DFT results

CCSD(T)//ωB97X-D3(BJ) run on vapor-phase abstraction reaction of WF5 with hydrogen atoms producing WF4 and HF (remark: the same calculation in ωB97M-V missed its lab check on transition metals' reaction enthalpies; strong spin-orbit coupling is left out) finished: enthalpy change from reactants to products at 298 K = -125.9 kJ mol⁻¹
transition-state theory on ωB97M-V//r2SCAN+rVV10 run on a-SiO2 (4.1 OH/nm²), bis(acetylacetonato)dicarbonylruthenium adsorbed, 1.45 nm² cell (remark: not checked against measurements; one patch of a glass that a learned potential made; the slab has a lower form) finished: Arrhenius activation energy for molecular desorption (250 °C) = 1.30 eV, decadic logarithm of the molecular desorption rate constant in s⁻¹ at 150 °C = 5.0, decadic logarithm of the molecular desorption rate constant in s⁻¹ at 250 °C = 8.0, decadic logarithm of the molecular desorption rate constant in s⁻¹ at 350 °C = 10.0, decadic logarithm of the molecular desorption rate constant in s⁻¹ at 450 °C = 11.4
r²SCAN run on monoclinic HfO2 [P21/c], N on O's site, on the O site with 3 Hf neighbours at a mean 2.08 Å, net spin 1 μB at charge +6 and 0 μB at charge +5, in a metastable form at charge +5 (remark: it has rearranged away from the named sites; an unsure charge correction; one charge would lose its carrier to a band; the host also self-traps holes; such barriers missed their lab check, and real ones can be far lower) finished: classical hole capture barrier at charge +5 from the configuration coordinate diagram = 0.62 eV
HSE06 run on sinoite (Si2N2O), Vac_{Si}-O_{N} pair, charge -2, spin 1/2, about C1 symmetry finished: sum of N atomic spin populations = 0.96 electrons, sum of O atomic spin populations = 0.01 electrons, sum of Si atomic spin populations = 0.03 electrons
r2SCAN+rVV10 run on polar orthorhombic (Pca21) Hf0.5Zr0.5O2 with Ga on 6.25% of the cation sites and compensating vacancies on 1.56% of the O sites, clamped to the polar phase's (111) plane at 0% biaxial strain, in its own lowest orientation, one quasi-random Hf15Zr15Ga2O63 cell finished: ECN(Ga) = 5.0, average length of bonds to Ga = 1.963 Å, ECN(Hf) = 6.7, average length of bonds to Hf = 2.127 Å, ECN(Zr) = 6.5, average length of bonds to Zr = 2.135 Å
optB88-vdW//rev-vdW-DF2 run on (2 1 1)-oriented WSi2 surface [I4/mmm], outer planes as cut: Si/W/Si/Si at depths of 0.0/0.5/1.0/1.4 Å, axes: 3.2 × 3.2 × 7.9 Å (remark: not checked against measurements) finished: γ_surf = 2.3 J/m2
HSE06 run on polar orthorhombic (Pca21) ZrO2 with Sc on 18.8% of the cation sites and compensating vacancies on 4.69% of the O sites, stress-free, one quasi-random Zr26Sc6O61 cell (remark: not checked against measurements; the polar phase is strongly distorted; a more distorted form of the stress-free polar phase is lower) finished: lattice constant a = 5.207 Å, lattice constant b = 5.055 Å, unit-cell parameter c = 5.105 Å
HSE06 ΔSCF on r2SCAN+rVV10 geometries run on a-Al2O3 (7.2 OH/nm²), C atom (bonded to 3 H and Al; one of 3 alike) of intact adsorbed AlMe3, coverage 0.90 per nm² (remark: its lab check passed, but had no case like this; one small patch, and a learned potential made the glass; the surface is metastable, as it has a lower form; at best metastable, as a reacted form is lower; a bond of the surface opens) finished: C 1s XPS peak position on a binding-energy scale zeroed at the adsorbate-free surface's vacuum level and calibrated with one measured line = 287.89 eV
PBEsol (partly with r2SCAN force constants) + T-matrix and Boltzmann transport run on ZnInGaO4 [R3m], P_{O} center, ordered model, (3 Ga + 1 Zn)-coordinated O site, charge -1, no free-carrier scattering, 1e20 defects/cm³ (remark: the same calculation in r2SCAN missed its lab check on dopants that give free carriers; the real, disordered material conducts heat much less well) finished: average inverse relaxation time for phonon-defect scattering at 0.5 THz (mass term only) = 0.00028 ns⁻¹, average inverse relaxation time for phonon-defect scattering at 1 THz (mass term only) = 0.0044 ns⁻¹, average inverse relaxation time for phonon-defect scattering at 1.5 THz (mass term only) = 0.023 ns⁻¹, average inverse relaxation time for phonon-defect scattering at 2 THz (mass term only) = 0.063 ns⁻¹, average inverse relaxation time for phonon-defect scattering at 3 THz (mass term only) = 0.23 ns⁻¹, average inverse relaxation time for phonon-defect scattering at 4 THz (mass term only) = 1.5 ns⁻¹
ωB97M-V//PBE0-D3(BJ) run on gas-phase reaction MoF5(OEt) → MoF5 + OEt (remark: not checked against measurements; unsure, as CCSD(T) disagrees) finished: bond dissociation enthalpy (BDE) at 298 K = 244.2 kJ mol⁻¹, Gibbs free energy of reaction at 298 K and 1 bar = 185 kJ mol⁻¹, Gibbs free energy of reaction at 500 K and 1 bar = 144 kJ mol⁻¹, Gibbs free energy of reaction at 700 K and 1 bar = 104 kJ mol⁻¹
one-shot HSE06 on r2SCAN+rVV10 orbitals and geometries run on free-standing (011) slab of polar orthorhombic (Pca21) Hf0.5Zr0.5O2 with 8 cation layers, polar axis c, Hf and Zr in alternate planes, at -1.5% biaxial strain, with 1 × (OH⁻ added on the positive face and H⁺ added on the negative face) per 36 Å² cell (remark: not checked against measurements) finished: γ_surf (mean of both faces, relative to the equally strained crystal and free H2O at 0 K) = 1.1 J/m2, energy relative to the bulk monoclinic (P21/c) phase without strain and free H2O at 0 K = 385.1 meV per cation, bulk energy change from the unstrained monoclinic (P21/c) phase to the parent crystal at the slab's strain = 83.9 meV per cation
r2SCAN + spin-orbit coupling run on NbReSi [P-62m], r2SCAN structure finished: G/A (ballistic) across (0001) = 0.543 ×10¹⁵ S/m², G/A (ballistic) across (10-10) = 0.298 ×10¹⁵ S/m², G/A (ballistic) across (11-20) = 0.299 ×10¹⁵ S/m², G/A (ballistic) across (10-11) = 0.498 ×10¹⁵ S/m²
LAK on r2SCAN geometries run on amorphous indium gallium zinc oxide with an atomic ratio of In:Ga:Zn = 4:1:1, O atom (of a hydroxyl; neighbours Ga at 2.00 Å (which has 6 O), In at 2.18 Å (6 O), In at 2.51 Å (6 O); H at 0.993 Å; 0.99 Å from the defect) at interstitial H (charge +1; as a hydroxyl; nearest metals Ga at 2.4 Å, In at 2.6 Å, In at 2.6 Å, In at 2.9 Å and Ga at 3.2 Å) (remark: such values missed their lab check; a learned potential made the glass) finished: ¹⁷O NMR quadrupolar coupling parameter C_Q = -4.94 MHz, quadrupole asymmetry parameter η = 0.01
rev-vdW-DF2 with HSE06 band edges run on zincblende InP, Cd_{In} center, with the pure elements as reservoirs (remark: not checked against measurements) finished: E_form (EF at midgap) = 0.63 eV, stable charge state q at midgap EF = -1 e
ωB97M-V//ωB97X-D3(BJ) run on gas-phase ion-pair formation e⁻ + Ga(O)Me → GaMe⁺ + O⁻ + e⁻ (remark: not checked against measurements; unsure, as CCSD(T) disagrees) finished: 0 K thermochemical limit for the reaction = 10.57 eV
transition-state theory on r2SCAN+rVV10 run on clean Ru(0001), reaction Hf(NMe2)4 → C8H23HfN4* + H* (by C-H scission; Hf(NMe2)4 = tetrakis(dimethylamido)hafnium) at a full inhibitor layer of 1,3-dimethylimidazol-2-ylidene (bound by IMe → C5H7N2* + ½ H2; 3.8 per nm²), 1.57 nm² cell, gas at 10 Pa (remark: not checked against measurements; a higher saddle may lie on the way; a product has no bond to the surface, and might desorb; with estimated vibrations) finished: log10 of the net rate per site in s⁻¹ at 150 °C, for this reaction in the absence of competing ones = -32.1, log10 of the net rate per site in s⁻¹ at 250 °C, for this reaction in the absence of competing ones = -27.3, log10 of the net rate per site in s⁻¹ at 350 °C, for this reaction in the absence of competing ones = -23.9
r2SCAN + harmonic transition-state theory run on host-network oxygen near the interface of a-InGaZnO4 covered by a-Al2O3, 0.6 Å into the amorphous Al2O3 from interface 1, total charge +1, reaction: O-H → H on another O, sought towards the channel's middle (remark: one path at one site in one model; only H's modes are counted; no tunnelling; not checked against measurements) finished: H/D KIE for the forward step at 125 °C = 3.9, H/D KIE for the forward step at 400 °C = 2.4, deuterium kinetic isotope effect (kH/kD) for the backward reaction at 125 °C = 3.4, deuterium kinetic isotope effect (kH/kD) for the backward reaction at 400 °C = 2.2
r2SCAN on HSE06 geometries run on beta-Si3N4 [P63/m], vacancy of Si, charge -1, spin 1/2, about C1 symmetry, nucleus: N with 3 Si at 1.74 to 1.75 Å, 2.59 Å from the atom with the most spin finished: CQ(¹⁴N) = -1.78 MHz, local spin population from Voronoi analysis = 0.103 electrons
r2SCAN with HSE06 band edges run on 4H-SiC [P63mc], P_{C} center, on the 2a site with 4 Si neighbours at a mean 1.89 Å, in the growth that favours it most, with chemical potentials relative to the elements of -0.11 eV for P and -0.34 eV for C (remark: not converged with the cell's size; not checked against measurements) finished: formation energy in the +1 charge state with the Fermi level at the valence band maximum = -0.03 eV, E_form (EF at midgap) = 1.54 eV
r²SCAN run on CdS [P63mc], In substituting for Cd at the I2 intrinsic stacking fault on (0001), charge +1 (remark: not checked against measurements) finished: dopant segregation energy at the site closest to the fault plane, taken from the side of the polar fault with the lower dopant energy, negative values meaning segregation is favored = 0.043 eV, dopant segregation energy at the most favorable site near the fault, taken from the side of the polar fault with the lower dopant energy, negative values meaning segregation is favored = 0.008 eV
LDA on r2SCAN+rVV10 geometries run on substitutional B on the Al site at the 180° domain wall lying in the (21-30) plane of wurtzite AlN, an IDB* with a kink every 2½ cells, whose step moves those kinks, charge 0, one defect per 123 Å² of wall (remark: not checked against measurements) finished: Eb to the domain wall (positive if attractive) = 0.197 eV, magnitude of ΔE between the domains on either side of the wall = 0.000 eV
PBEsol run on rutile TiO2 with 1 Al for Ti and 1 interstitial H in 8 formula units, lowest arrangement found, (101) film clamped to the lattice of SnO2, space group P1, the ideal rutile cell's axes (remark: not checked against measurements; for one orientation of the dopants) finished: a = 4.845 Å, lattice parameter b = 4.706 Å, c-axis length = 2.907 Å, V per formula unit = 33.07 Å³, maximum absolute deviation of the lattice angles α, β, γ from 90° = 3.5 degrees
HSE06 on r2SCAN+rVV10 geometries run on wurtzite Al0.83Sc0.17N containing 12.5 at.% lutetium relative to total cations, stress-free, one quasi-random Al34Sc8Lu6N48 cell, uniform polarization reversal through the layered hexagonal structure (remark: not checked against measurements) finished: ferroelectric switching energy barrier = 125.8 meV per formula unit
r2SCAN+rVV10 run on regular Hf-O bond near the interface of monoclinic HfO2(001) on amorphous SiO2, 0.3 Å into the monoclinic HfO2 from interface 1, total charge 0, reaction: Hf-O + HF → Hf-F + H-O (remark: one path at one site in one model; the bonds that change differ from those named; not checked against measurements) finished: energy of the reaction-path starting point relative to the neutral site and HF at infinite separation = -0.58 eV, transition-state energy relative to the isolated neutral site and gas-phase HF = -0.33 eV, final-state energy relative to the isolated neutral site and gas-phase HF = -0.70 eV